DFT results

Q: What does DFT-r2SCAN give for an O atom (of a hydroxyl; neighbours Zn at 1.96 Å (which has 4 O), Zn at 2.06 Å (4 O), In at 2.24 Å (5 O); H at 0.979 Å; 0.98 Å from the defect) at interstitial H (charge -1; as a hydroxyl; nearest metals Zn at 2.2 Å, In at 2.3 Å, In at 2.4 Å, In at 2.6 Å and Zn at 2.7 Å) in amorphous In-Zn oxide (In:Zn = 2:1) (remark: not checked against measurements; a learned potential made the glass; it may ionize in a larger cell; metals trap two of the electrons, and in HSE06 such forms are almost never as stable as charge +1; includes a lasting rearrangement of the glass; without the cell's charged background, about 0.2 eV higher per unit of positive charge; with the core hole its sign may differ)?
A: The O 1s BE shift (initial state only) vs. mean O BE of the defect-free film is 1.24 eV and the change in the atom's initial-state O 1s binding energy on introducing the defect is 0.88 eV.

Q: What does DD-PBE0 on HSE06 geometries give for substitutional Hf on the Si site paired with substitutional C on the Si site in β-Si3N4 (charge +1, spin 1/2, about C1 symmetry, nucleus: Si with 4 N at 1.73 to 1.74 Å, 1.73 Å from the atom with the most spin) (remark: the isotropic part lacks core polarization)?
A: The Si-29 contact hyperfine constant is 29.5 MHz and the axial component b of the ²⁹Si hyperfine tensor (A∥ = a + 2b) is 0.66 MHz.